Calculated properties

formula	symmetry	case	method	average distance from Mo to its 8 nearest neighbors [Å]
W$_6$MoNb	Pmmn	superlattice with a 2 + 2 repeat	DFT-r2SCAN	2.753